First-principles data

PBEsol predicts that a neutral Ta vacancy (site 7 of 7) in Ta7NbC4 in P3m1 (48-atom cell, from the pure elements) has a formation energy of 5.41 eV.

r²SCAN+D4+SOC gives the (100) facet of AuInLaZn₂ in I4̄m2 (d_slab = 8.7 Å) (remark: doubtful) a mean density of states in a window of roughly ±0.2 eV centred on EF of 0.493 states/eV per atom.

PBEsol+D3(BJ) gives the (110) facet of In₃S₂Se₂ in C2/m (d_slab = 7.4 Å) a mean density of states in a window of roughly ±0.2 eV centred on EF of 0.418 states/eV per atom.

r²SCAN predicts that the (100) facet of Al₄MoRu in Cmmm (d_slab = 6.8 Å) has a mean density of states in a window of roughly ±0.2 eV centred on EF of 0.716 states/eV per atom.

r²SCAN gives Nb2MoAl2 in P-1 a volume per atom of 16.4 Å3/atom.

r²SCAN+D3(BJ) predicts that carbon-site nitrogen (N_C) (next to 3 Nb and 3 Zr) in Al₂C₂Nb₃Zr in P3m1 (1 of 8 replaced) has a mean density of states in a window of roughly ±0.4 eV centred on EF of 0.347 states/eV per atom.

HSE06 predicts that Al₂C₂CrTi₃ in P3m1 has a mean density of states in a window of roughly ±0.4 eV centred on EF of 0.312 states/eV per atom.

DD-r²SCANH gives O substituting for N in Li2CeN2 in P-3m1 (1 in 12) a calculated largest gap near EF of 1.607 eV, a M_tot per cell of 1 μ_B and a maximum spin magnetic moment on a single atom of 0.335 μ_B.

MACE-MPA-0 (machine-learned potential) gives nitrogen-site oxygen (O_N) in GaInNSb in Pmn2₁ (1 of 8 replaced) a substitution energy of -2.70 eV.

HSE06 predicts that the (110) facet of Cr₄Mo₃ in I4/mmm (d_slab = 6.3 Å) has a calculated bandgap energy of 0.00 eV.

PBEsol predicts that Ga₃GeSr₄ in Pmm2 has a mean density of states in a window of roughly ±0.4 eV centred on EF of 0.690 states/eV per atom.

PBEsol+SOC predicts that the (110) facet of Ta₂Ti in I4/mmm (d_slab = 9.3 Å) has an electron work function of 4.81 eV.